Computed values

r2SCAN run on orthorhombic LuGaO3 finished: mass per unit volume = 9.12 g cm⁻³, formation energy with respect to competing phases = 35 meV/atom, energy of cohesion = 6.11 eV atom⁻¹; vs measured: LuGaO3 (phase not stated): density 8.8 g/cm³